compound & space group & system & theory & result \\
\hline
NbWMoSe6 & Cm & - & r²SCAN+D3(BJ) & lattice constant a 12.89 Å; lattice constant b 3.363 Å; lattice constant c 10.07 Å; density 7.498 g/cm³; mean distance to the nearest neighbour 2.534 Å; β of the conventional cell 120.8 ° \\
Y2NiAl4Ge2 & I4/mmm & -2.4% biaxial strain in the (110) plane & DFT (PBEsol) & energy relative to the unstrained cell 16.02 meV/atom; mean in-plane stress, positive in tension -6.169 GPa \\